First-principles data

According to r²SCAN+rVV10, a neutral Se vacancy in Ge4SeS3 (P-1) (Se-rich) has a formation energy E$_{f}$ of 2.32 eV. According to r²SCAN+rVV10, CuPF$_{6}$ (R$\bar{3}$) has a net spin moment of 0.00 Bohr magnetons per atom.